Calculations on gaseous Ir(C5Me5)(cod) (name: (1,5-cyclooctadiene)(pentamethylcyclopentadienyl)iridium) with B2GP-PLYP-D3(BJ)//ωB97X-D3(BJ) (remark: not checked against measurements) yield an ionization energy without geometry relaxation of 6.60 eV and an adiabatic ionization potential of 6.23 eV. With r2SCAN, we obtain for RuAl in Pm-3m (in shear on (112) along [11-1], other stresses relaxed) (remark: run without spin, though a magnetic state lies lower at the highest stress) a lowest phonon frequency at 14% shear strain (small-supercell wavevectors, translational modes excluded, negative if imaginary) of 2.68 THz and a lowest phonon frequency at 17.5% shear strain (small-supercell wavevectors, translational modes excluded, negative if imaginary) of 1.85 THz. With PBE0-D3(BJ)//ωB97X-D3(BJ), we obtain for the gas-phase dissociative electron attachment e⁻ + Nb(NEt2)2 → Nb(NEt2)⁻ + NEt2 (remark: not checked against measurements) a thermodynamic threshold (T = 0 K) of 3.19 eV. With HSE06, we obtain for a Tc substitutional on Ga in monoclinic gallium sesquioxide (Ga sublattice position coordinated by 6 O atoms, mean separation 2.00 Å, total spin magnetization 2 μB (charge state +2), 3 μB (charge state +1)) (remark: such energies were too low in their lab check) a vertical emission energy for radiative capture of an electron by the defect in charge state +2 of 2.34 eV. With r2SCAN+rVV10, we obtain for atomic O adsorbed on bare IrO2(110) (coverage 0.83 per nm²) (remark: the thin slab distorts) a shortest adsorbate–surface O–Ir distance of 1.76 Å. Calculations on MoCl5 adsorbed on a full inhibitor layer of acetylacetone (enol) (bound by Hacac + OH* → C5H7O2* + H2O; 2.0 per nm²) on amorphous TiO2 surface bearing 4.1 OH groups per nm² (1.46 nm² cell) with optB88-vdW//r2SCAN+rVV10 (remark: not checked against measurements; includes a rearrangement of the surface; one patch of a glass that a learned potential made) yield a non-dissociative adsorption energy (negative if bound) of -1.10 eV. With optB88-vdW//rev-vdW-DF2, we obtain for the CH3N(CH)NH2/Co(0001) adsorption system (remark: the same calculation in rev-vdW-DF2 missed its lab check) an E_form (ref. CH4(g), NH3(g), H2(g)) of 2.95 eV. With r2SCAN, we obtain for B_i diffusion in TiSi in Pnma (remark: not checked against measurements) a 3D migration energy barrier Em without zero-point correction of 2.02 eV and an activation barrier for 3D migration including zero-point vibrational energy of 2.00 eV. With r2SCAN, we obtain for N on O's site in amorphous In-Zn oxide (In:Zn = 2:1) (at an O site originally bonded to In at 2.05 Å, In at 2.10 Å, In at 2.20 Å, In at 2.34 Å, Fermi level at the conduction band minimum, against ½N2 and ½O2) (remark: a learned potential made the glass; not checked against measurements, and a related check on crystals missed; a single hole may be bound too weakly; one site in one model) an E_form, charge state 0 of 5.14 eV. Calculations on an O atom (bonded to H and C; donating an H bond to F) of intact adsorbed HCOOH on monoclinic HfO2 (-111) surface after fluorination (18.3 × 10¹⁴ F atoms/cm²) (coverage 0.76 per nm²) with HSE06 ΔSCF on r2SCAN+rVV10 geometries (remark: not checked against measurements; the surface is metastable, as it has a lower form; a bond of the surface opens) yield an O 1s binding energy shift relative to O bonded to H and C in gas-phase HCOOH of 0.27 eV. With r2SCAN with spin–orbit coupling, we obtain for skutterudite RhP3 (r2SCAN structure) (remark: its Fermi surface is small, so slight doping could change this greatly) a ρ₀λ figure of merit in the constant-mean-free-path approximation of 271 ×10⁻¹⁶ Ω m². With RPBE, we obtain for the migration of a lattice Ru atom into a neighboring V_Ru site in Ru in P6_3/mmc (2.7 Å jump with fractional vector 1, 1, 0) (remark: not checked against measurements) an activation barrier for the jump of 2.17 eV. With PBE0-D3(BJ)//ωB97X-D3(BJ), we obtain for the gas-phase ion-pair formation e⁻ + GeH3(NEtMe) → GeH2(NEtMe)⁺ + H⁻ + e⁻ (remark: not checked against measurements) a thermodynamic threshold (T = 0 K) of 9.02 eV. With HSE06, we obtain for a stack of amorphous HfO2 between TaN(001) electrodes with 4.8 more O per nm² (interface 2) (remark: one small model of the interface; this method failed its lab check on electron barriers) a hole Schottky barrier height at the metal/oxide interface of 4.04 eV. With B3LYP-D4/C-PCM, we obtain for the third transition state in the aqueous cleavage of the Si-N bond of Si(NH2)(OH)2-NHSiH3 (a cluster model of silicon nitride) by F⁻ (3 further explicit waters, etchant at 1 mol/L, associative path; at this point: H transfer) a Si–N distance to the leaving group of 2.105 Å and a magnitude of the imaginary vibrational frequency of 824 cm^-1. With TASK, we obtain for an O vacancy decorated with H and F near the interface of amorphous HfO2 on amorphous InGaZn4O7 (0.2 Å into the amorphous HfO2 from interface 1) (remark: one site in one model; one charge is only metastable; includes a wider rearrangement of the stack; the same calculation in HSE06 missed its lab check) an Et − Ev (+2/0), a-InGaZn4O7 of 2.86 eV. With RPBE//rev-vdW-DF2, we obtain for the elementary step BBB* → B2* + B* on the Si-terminated (011) surface of MnP-type RhSi (axes b < a < c) (remark: not checked against measurements) an energy of reaction with all species adsorbed separately of 0.77 eV. With CCSD(T)//ωB97X-D3(BJ), we obtain for the gas-phase electron–WOS collision process yielding the WO⁺ fragment ion, a neutral S atom and 2 free electrons (remark: not checked against measurements; some of this molecule's thresholds have a large triples correction; a ground state's spin is unsure) a thermodynamic threshold (T = 0 K) of 12.66 eV. Calculations on one He atom in Al2O3 in the amorphous state with transition-state theory on r2SCAN on r2SCAN+rVV10 geometries (remark: not checked against measurements; a learned potential made the glass; uncertain by an order of magnitude or more; a real film may be far more permeable) yield a log10 P (P in mol m⁻¹ s⁻¹ Pa⁻¹, dilute gas, 25 °C, median of 5 cells) of -41.6, a log10 P (P in mol m⁻¹ s⁻¹ Pa⁻¹, dilute gas, 200 °C, median of 5 cells) of -31.2 and a log10 P (P in mol m⁻¹ s⁻¹ Pa⁻¹, dilute gas, 400 °C, median of 5 cells) of -26.0. Calculations on the reaction CH3* + H* → CH4(g) (recombinative desorption) at the two atoms of one dimer (Si-CH3 and Si-H) on otherwise bare Si(001)-(2×1) (2.36 nm² cell) with r2SCAN+rVV10 (remark: not checked against measurements) yield an energy of reaction to the separated products of 1.89 eV. With transition-state theory on rev-vdW-DF2//r2SCAN+rVV10, we obtain for the reaction HfCp2Cl2 → C10H9Cl2Hf* + H* (by C-H scission; HfCp2Cl2 = dichlorobis(cyclopentadienyl)hafnium) at a full inhibitor layer of bis(dimethylamino)dimethylsilane (bound by SiMe2(NMe2)2 → SiC4H12N* + C2H6N*; 1.3 per nm²) on clean (110) surface of tungsten (1.48 nm² cell, gas at 10 Pa) (remark: not checked against measurements; the inhibitors move aside, over an unknown barrier; with estimated vibrations) an Arrhenius parameter Ea for the rate constant from the adsorbed state at 250 °C of 1.29 eV, a common logarithm of the forward reaction rate coefficient (per second, from the adsorbed state) at 250 °C of -0.4, a log10(k_rev/s⁻¹) at 250 °C of 3.4 and a log10 of the reactive sticking coefficient at 250 °C of -16.0. With r2SCAN, we obtain for HfO2 (polar orthorhombic Pca2₁) doped with Er on 6.25% of the cation sublattice and charge-balanced by vacancies on 1.56% of O sites ((111) film at 0% biaxial strain, one quasi-random Hf30Er2O63 cell, single domain, axis 1 the long one and 3 along the polarization as counted from fluorite) (remark: not checked against measurements) a piezoelectric modulus d33,f of a laterally clamped film along the surface normal of -1.86 pm/V. Calculations on the breakup of surface-bound COH into adsorbed OH and a C adatom on the Si-terminated (011) face of IrSi (unit cell edges b < a < c) with optB88-vdW//rev-vdW-DF2 (remark: not checked against measurements) yield an energy of reaction with all species adsorbed separately of -0.22 eV. With PBEsol (partly with r2SCAN force constants) + T-matrix and Boltzmann transport, we obtain for N on C's site in 4H-SiC in P63mc (4H polytype, hexagonal (h) C site, charge +1, no free-carrier scattering, 1e20 defects/cm³, averaged over directions) (remark: the same calculation in r2SCAN missed its lab check on dopants that give free carriers; the defect's scattering is probably a little low) a LTC at 300 K with a 20 nm boundary MFP of 30.9 W/m-K, a LTC at 300 K with a 100 nm boundary MFP of 88.5 W/m-K and a LTC at 300 K with a 1000 nm boundary MFP of 221 W/m-K.